DFT results

MgO (magnesium oxide)
functional: the RPA on a surface (on PBE's orbitals, with r2SCAN's relaxation)
E_surf (RPA): 1.08 J/m2

ThO2 [Fm-3m]
functional: the RPA on a surface (on PBE's orbitals, with r2SCAN+rVV10's relaxation)
E_surf (RPA): 1.07 J/m2